Calculated properties

r²SCAN predicts that Ir8V (I4/mmm, No. 139) has a ΔEf of -0.23 eV per atom.

r²SCAN gives Ca4Cu2Ga3 (C2/m, No. 12) a ΔEf of -0.31 eV per atom.

r²SCAN+rVV10 predicts that Br2Cl5Cu2K3 (I4/mmm, No. 139) has a ΔEf of -1.46 eV per atom.

r²SCAN predicts that As2P3SbSc6 (C2/m, No. 12) has a ΔEf of -1.54 eV per atom.